Computed values

Formula	Symmetry	Case	Method	Remark	Work function Φ [eV]
Mg$_{4}$In$_{5}$Ga(101) surface	P4/mmm	12.8 Å thick film	HSE06 hybrid DFT	doubtful: the cells may differ in a second way, such as a distortion that only some of them made, so their differences needn't come from the stated change	3.70
indium(I) selenide(0001) surface	P6$_{3}$/mmc	11.3 Å thick film	DFT-LDA	-	3.83
CaAuBi$_{2}$(101) surface	P4/nmm	12.6 Å thick film	DFT-LDA	-	4.25
In$_{4}$GeS$_{3}$(100) surface	I4/mmm	5.6 Å thick film	r2SCAN meta-GGA	doubtful	4.48
CsCl-type CaPd(110) surface	Pm$\bar{3}$m	12.3 Å thick film	DFT (PBEsol)	-	3.14
CuPS	Pnma	(010) surface, 8.8 Å film	PBEsol+D3	-	5.04
Rh3Cu	R-3m	(11-20) surface, 4.0 Å film	r2SCAN+SOC	-	4.25
NiTa2S6	C2/m	sheet, 1 layer	rVV10	-	5.70
LaZn2GaGe	Imm2	(100) surface, 8.5 Å film	DFT (PBEsol)	-	4.01
WMo2S3Te3	Cm	sheet, 2 layers	optPBE-vdW	doubtful	5.98
NbSiSb	P4/nmm	(100) surface, 5.4 Å film	DFT (PBEsol)	-	4.42
CePd2Si2	I4/mmm	(100) surface, 6.2 Å film	PBEsol+SOC	-	3.98